Formula & Case & Functional & Remark & Result \\
\hline
C at the Σ13 (31-40)[0001] symmetric tilt grain boundary in hcp Ru & one solute atom per 0.83 nm² & DFT-r2SCAN & this method missed its lab check & segregation energy from an interstitial site in bulk Ru (negative if bound) (most stable site) -1.23 eV \\
C at the coincidence interface of Ru(0001) with O-terminated α-quartz SiO2(0001) & most stable interstitial site, one solute atom per 0.82 nm², matched at 13:4 surface cells, rotated by 13.9°, SiO2 strained by -0.9% and -0.9% & DFT-r2SCAN & not checked against measurements; an idealized interface, with no sites tried inside the SiO2 & segregation energy from an interstitial site in bulk Ru (negative if bound) -1.15 eV \\
N at the coincidence interface of Ru(0001) with N-terminated WC-type TaN(0001) & areal solute density 1/1.01 nm⁻², commensurate 16:13 surface cells, θ = 13.9°, ε(TaN) = 2.2%, 2.2% & RPBE & not checked against measurements; an idealized interface, with no sites tried inside the TaN & segregation energy from an interstitial site in bulk Ru (negative if bound) (most stable site) -0.84 eV \\
H solute at the coincidence interface between Ru(0001) and Ti(0001) & one impurity atom per 1.01 nm² at the lowest-energy interstitial site, commensurate at 16:13 surface unit cells, relative rotation 13.9°, Ti slab under 2.2% and 2.2% strain & DFT-r2SCAN & not checked against measurements; an idealized interface, with no sites tried inside the Ti & segregation energy from an interstitial site in bulk Ru (negative if bound) -1.08 eV \\
N at the coincidence interface of Ru(0001) with N-terminated TiN(111) & one solute atom per 1.01 nm², matched at 16:13 surface cells, rotated by 13.9°, TiN strained by 0.3% and 0.3% & DFT-PBEsol & not checked against measurements; an idealized interface, with no sites tried inside the TiN & segregation energy from an interstitial site in bulk Ru (negative if bound) (most stable site) -0.38 eV \\
O at the coincidence interface between Ru(0001) and bilayer graphene & most stable interstitial site, one solute atom per 0.82 nm², matched at 13:16 surface cells, rotated by 13.9°, graphene strained by -1% and -1% & r2SCAN+rVV10 & not checked against measurements; an idealized interface, with no sites tried inside the graphene & segregation energy from an interstitial site in bulk Ru (negative if bound) -2.98 eV \\
O at the coincidence interface of Ru(0001) with β-Si3N4(0001) & one solute atom per 1.58 nm², matched at 25:3 surface cells, rotated by 30°, Si3N4 strained by 2.6% and 2.6% & DFT-r2SCAN & not checked against measurements; an idealized interface, with no sites tried inside the Si3N4 & segregation energy from an interstitial site in bulk Ru (negative if bound) (most stable site) -3.43 eV \\
carbon at the coincidence-lattice interface between Ru(0001) and the Si-terminated (111) face of cubic 3C-SiC & solute at the most stable interstitial site, one per 0.76 nm², 4:3 coincidence cell, 30° rotation, SiC strained by 1.4% and 1.4% & DFT-r2SCAN & not checked against measurements; an idealized interface, with no sites tried inside the SiC & segregation energy from an interstitial site in bulk Ru (negative if bound) -0.64 eV \\